Computed values

YRhH6 (R-3m) was studied in HSE, where its calculated widest gap near the Fermi level equals 1.912 eV and its calculated gap between filled and empty levels equals 1.912 eV. Within HSE, the (110) face of Ru3Ir2NiAl2 (P4/mmm) (t_film = 5.8 Å) is found to have a density of states within about 0.2 eV of the Fermi level of 0.645 states/eV per atom. Within DD-PBE0, the point defect Cr_Al in orthorhombic yttrium monoaluminate (1/8 substitution) is found to have a calculated widest gap near the Fermi level of 6.557 eV, a calculated gap between filled and empty levels of 6.557 eV, a net spin moment of the cell of 3 μB and a largest spin moment on one atom of 2.545 μB. The (010) face of Cs2BaCd2Te4 (C2/m) (t_film = 9.4 Å) was studied in PBEsol+D3(BJ), where its ionization energy equals 3.53 eV. Within HSE, a (001) film of NbIr (about 10 Å thick) is found to have a work function of 4.05 eV. Within HSE, the (10-10) face of Mg3Y3Au2Cu (P-62m) (t_film = 6.5 Å) is found to have a work function of 3.04 eV. The (11-20) surface of Ti2InS (R3m) (5.0 Å film) was studied in HSE, where its calculated band gap equals 0.00 eV. Within r²SCAN, the (11-20) face of BaVF6 (R-3) (t_film = 3.7 Å) is found to have a surface energy of 0.30 J/m2. Within optB88-vdW, TiTaB3 (Cmcm) is found to have a density of states within about 0.2 eV of the Fermi level of 0.167 states/eV per atom. A neutral Si-on-Ti antisite in Ti2PdSi2 (P4/mbm) (30-atom cell, from the pure elements) was studied in GGA-PBEsol, where its formation energy equals 3.01 eV. Ag substituting for Ti in TiO2-II (Pbcn) (1 in 8) was studied in LDA (remark: doubtful: it includes the strain energy of another functional's geometry), where its substitution energy equals 11.25 eV. Within r²SCAN, Cs2GeF2Br4 (I4/mmm) is found to have a mean electron effective mass of 0.66 m_e. Within GGA-PBEsol, the (110) face of Pt5Al (P4/mmm) (t_film = 9.8 Å) is found to have a work function of 5.40 eV. The (110) face of Nb8In (I4/mmm) (t_film = 6.9 Å) was studied in r²SCAN, where its work function equals 4.53 eV. FePdSb4 (P21/c) was studied in PET-OMat-S (machine-learned potential), where its formation energy equals -0.11 eV/atom. Within GGA-PBEsol, the (101) surface of Ba3In2O4S2 (I4/mmm) (4.2 Å film) is found to have a calculated smallest direct gap of 1.097 eV.